Compound	Symmetry	Case	Functional	Remark	Result
NaSi2N3	Cmc21	(110) surface, 14.3 Å film	HSE06@PBE	-	theoretical energy band gap 4.33 eV
Al$_{4}$In$_{2}$S$_{2}$Se$_{3}$Te	-	free-standing 2D crystal	GGA-PBE	doubtful	electron affinity (EA) 3.83 eV
InSbTe2Se	-	sheet	GGA-PBEsol	doubtful	ionization potential (IP) 4.82 eV
Nb4As3P	Cm	-	r²SCAN	-	density of states N(E) averaged over approximately E$_{F}$ ± 0.4 eV 0.241 states/eV per atom